compound & case & method & remark & ω_harm [cm⁻¹] \\
\hline
α-cristobalite SiO2(101) surface with 4.9 single silanol groups per nm² & band of the bend of OH bonded to Si (mixed with the Si-O stretch of OH bonded to Si; motion of the slab's own bonds; the higher in wavenumber of 2 such; one mode per cell) at the reacting site after the step O-HfCl3* + H2O2 → O-HfCl2(OOH)* + HCl (earlier: HfCl4 binds at O-H and loses Cl as HCl), 1.6 nm² surface cell & r2SCAN+rVV10 & such values missed their lab check in r2SCAN+rVV10; the product may have lower forms & 975 \\